Calculations on Cs2Na3LiSbAs (space group Pm) with r²SCAN yield a hole eff. mass (directional harmonic avg.) of 0.857 m0.
With LDA, we obtain for GdScO2 (space group R-3m) (at 12 GPa) a net magnetization of 1.74 μB/atom.